Simulation summary

At the GAM level, an AsGa2InSb2(010) slab in Cm (6.5 Å film) shows a calculated direct gap Eg,dir of 0.760 eV.
According to r2SCAN, the (001) surface of K2MoO2S2 in C2/c (8.2 Å film) has a calculated direct gap Eg,dir of 2.762 eV.